Computed values

With PBEsol+DMFT, we obtain for Heusler MnCo2Si (No. 225) (-2.4% (001) biaxial strain) a largest persistent d-electron local moment in the paramagnet of 3.196 μB and a max. instantaneous d moment of 3.416 μB.